Computed values

Q: What does HSE12 give for Pb substituting for Bi in Sc4BiS2 (P21/m) (1 in 4)?
A: The DOS within ~0.4 eV of E_F is 0.361 states/eV per atom.